formula  symmetry  case  method  remark  result  lab value
PbB₂Se₄(100) surface  I422  3.7 Å thick film  r2SCAN  -  E_vac − E_CBM 4.44 eV  -
Co₅Si(110) surface  P4/mmm  3.6 Å thick film  HISS  doubtful: the cells may be in different spin or electronic states, so their differences needn't come from the stated change  electron work function 4.26 eV  -
Ga₂Al₂BaO₇  P6₃/m  -  r2SCAN  -  enthalpy of formation -2.80 eV/atom  -
NbTa₄C₄(001) surface  I4/m  6.7 Å thick film  PBEsol  -  calculated electronic band gap 0.00 eV  -
hcp Al  P63/mmc  Li substituting for Al, 2.78% Li  PBEsol  doubtful  N(E) within ~0.4 eV of EF 0.381 states/eV per atom  -
Rb2GeClBr3  Immm  -  PBEsol  -  harmonic mean of the directional hole effective masses 0.144 mₑ; G_Hill 8.52 GPa; Young's modulus (Voigt–Reuss–Hill average) 22.32 GPa; ν_VRH 0.310; longitudinal wave velocity of the polycrystalline aggregate 2.920 km/s  -
L12 Pd₃Fe  Pm3̄m  -  r²SCAN+rVV10  -  N(E) within ~0.4 eV of EF 0.703 states/eV per atom; spin polarization near the Fermi level -45.34 %; largest local spin magnetic moment μ_spin 3.568 μB  ordered moment = 3 μB (Cu3Au (L1_2) type, ordered, for Fe, extrapolated to 0 K, neutron diffraction and magnetization)
Zn₃Cu₂AuHf₃(101̄0) surface  P6̄2m  6.0 Å thick film  PBEsol  -  electron work function 3.96 eV  -
RuTiO₃(010) surface  P2₁/m  11.0 Å thick film  SOGGA  doubtful: it includes the strain energy of another functional's geometry  surface energy γ 1.66 J m⁻²  -
TmFe4Cu3O12  Im-3  neutral Fe vacancy, 40-atom cell, from the pure elements  PBEsol  -  ΔEf 3.75 eV  -
β-nickel monoaluminide  -  platinum-on-aluminum substitution, 1 out of 16  LDA  doubtful: it includes the strain energy of another functional's geometry  substitution energy E_sub 0.62 eV  -
Ag4Cu  I4/m  (101) surface, 10.0 Å film  vdW-DF-C09  -  calculated electronic band gap 0.00 eV  -
wolframite-type magnesium molybdate(110) surface  -  3.6 Å thick film  TASK  -  ionisation energy 7.25 eV  -
TiZr₂O₆(100) surface  P4₂/mnm  9.5 Å thick film  HISS  -  calculated direct gap Eg,dir 5.491 eV  -
Sn7SiGe8  P1  neutral Si-on-Sn antisite (site 1 of 7), 32-atom cell, from the pure elements  HSE06  doubtful: it includes the strain energy of another functional's geometry  ΔEf 0.38 eV  -
Mn3Al10  P63/mmc  -  r2SCAN  -  N(E) within ~0.4 eV of EF 0.391 states/eV per atom; spin polarization near the Fermi level -15.63 %; largest local spin magnetic moment μ_spin 2.089 μB  -
PdCs₂Sb₂(010) surface  Cmcm  15.1 Å thick film  r2SCAN  -  ionisation energy 2.37 eV  -
Mg8In  I4/mmm  neutral B interstitial, 27-atom cell  LDA  -  N(E) within ~0.4 eV of EF 0.336 states/eV per atom  -
bcc gold  -  substitutional germanium atom, 1 out of 32  LDA  -  N(E) within ~0.4 eV of EF 0.295 states/eV per atom  -
zircon gadolinium orthovanadate  -  -  rMS-RPBEl  -  largest local spin magnetic moment μ_spin 6.813 μB  -
Ru2Co8In5Ga  I4/mmm  -  r2SCAN  doubtful: it includes the strain energy of another functional's geometry  energy relative to the composition-weighted average of RuCo₄Ga₃ and RuCo₄In₃ in their P4/mmm forms 11.65 meV per atom  -
Ir₂Ca₃Si₄  C2/m  sodium-on-calcium substitution (8-fold site), 1 out of 9  SG4  doubtful: it includes the strain energy of another functional's geometry  substitution energy E_sub 1.47 eV  -
Ir₄FeRu₄(110) surface  I4/mmm  11.3 Å thick film  r²SCAN+rVV10  doubtful: it includes the strain energy of another functional's geometry  surface energy γ 3.71 J m⁻²  -
ordered Hf₀.₅Zr₂Ti₀.₅Si₂  P4/m  -  PBEsol  -  N(E) within ~0.4 eV of EF 0.774 states/eV per atom  -